DFT results

Within HSEsol, chalcopyrite SnZnP2 is found to have a formation energy per atom of -0.2 eV/atom. In experiments on it, the formation enthalpy is -86.6 kJ/mol, or -0.224 eV/atom.